Simulation summary

At the PW91 level, the (110) surface of CsCl-type LiAg (Pm-3m) (4.4 Å film) shows a work function of 3.37 eV.

At the PBEsol level, a (100) film of Pt2GeSi (about 7 Å thick ({110} on the underlying tetragonal axes), with Ta for the outermost Ge) shows a work function of 4.69 eV.

According to LDA, the trigonal MnFeTe2 (10-10) surface (#164) (10.8-Å-thick slab) has a work function of 4.76 eV.

At the RPBE level, Bi replacing Te (Bi(Te)) in a sheet of HfSTe (x_Bi = 25%) (remark: doubtful) shows a work function of 4.67 eV.

At the PBEsol level, the (010) surface of TaNbP2 (Imm2) (10.0 Å film) shows a work function of 4.73 eV.

According to PBE, the trigonal Si3CGe2 (11-20) surface (#156) (7.3-Å-thick slab) has a work function of 4.64 eV.

At the PBEsol level, the orthorhombic CrNiTe2 (010) surface (#44) (11.4-Å-thick slab) shows a work function of 4.45 eV.

According to PBEsol, the orthorhombic FeNi2Zn (110) surface (#47) (6.1-Å-thick slab) has a work function of 4.94 eV.

According to LDA, the monoclinic Cu3Al2 (001) surface (#12) (10.3-Å-thick slab) has a work function of 4.66 eV.

According to PBE, the orthorhombic Si5C (100) surface (#44) (7.1-Å-thick slab) has a work function of 4.92 eV.

According to LDA, the hexagonal TiMoSi2 (010) surface (#187) (8.8-Å-thick slab) has a work function of 3.96 eV.

At the PBE level, the monoclinic MnPd4Zn (010) surface (#11) (8.3-Å-thick slab) (remark: not the ground state) shows a work function of 4.56 eV.

At the PBEsol level, the orthorhombic HfTa2Si6 (001) surface (#21) (13.3-Å-thick slab) shows a work function of 4.23 eV.

According to PBEsol, the (110) surface of AgCu2Al3 (P2/m) (9.5 Å film) has a work function of 4.34 eV.

According to r²SCAN, the hexagonal ScBC (11-20) surface (#194) (7.3-Å-thick slab) has a work function of 3.42 eV.

According to LDA, the rocksalt CdO (001) surface (16.3-Å-thick slab) (remark: doubtful) has a work function of 5.18 eV.

According to PBEsol, the hexagonal HfMoN2 (11-20) surface (#187) (4.5-Å-thick slab) has a work function of 3.73 eV.

At the LDA level, the hexagonal BaSi2 (11-20) surface (#191) (8.2-Å-thick slab) shows a work function of 3.39 eV.

According to WC, the (101) surface of khatyrkite (Al2Cu) (7.5-Å-thick slab) has a work function of 4.50 eV.

According to RPBE, the (110) surface of CrAu4 (I4/m) (4.6 Å film) has a work function of 4.66 eV.

At the PBE level, the (11-20) surface of NbMo2CN2 (P3m1) (7.3 Å film) shows a work function of 4.28 eV.

At the PBEsol level, the Zr2AlC MAX phase (11-20) surface (8.2-Å-thick slab) shows a work function of 3.02 eV.

At the PBE level, the orthorhombic TiTaSi4 (010) surface (#38) (7.1-Å-thick slab) shows a work function of 4.82 eV.

At the PBE level, a (001)-cut slab of LuBi (film thickness ~12 Å) shows a work function of 4.05 eV.

At the PBEsol level, a 2D form of SnGeS2Te2 (remark: doubtful) shows a work function of 5.25 eV.

At the PW91 level, the monoclinic Au2Cu3 (001) surface (#12) (5.6-Å-thick slab) shows a work function of 4.47 eV.

At the PBE level, the B1 LaSe (001) surface (9.2-Å-thick slab) shows a work function of 2.40 eV.

According to PBEsol, the orthorhombic TiIrSi2 (010) surface (#26) (9.3-Å-thick slab) has a work function of 4.81 eV.

According to r²SCAN, the tetragonal Zr2Al (101) surface (#140) (8.5-Å-thick slab) has a work function of 3.61 eV.

At the PBE+D3(BJ) level, a 2D form of trigonal ZrTe2 (#164) (1-layer) shows a work function of 4.83 eV.

According to HSE06, the (001) surface of FeSi-type RuSi (P213) (11.8 Å film) has a work function of 4.71 eV.

According to LDA, the tetragonal Nb5Te4 (001) surface (#87) (5.5-Å-thick slab) has a work function of 4.09 eV.